First-principles data

At the r2SCAN level, the Zr-Be compound ZrBe2 [P6/mmm] shows an average formation energy E_f for a vacancy set of 2.57 eV.
At the r2SCAN level, long-period superstructure epsilon-Cu3Sn shows an average formation energy E_f for a vacancy set of 0.42 eV.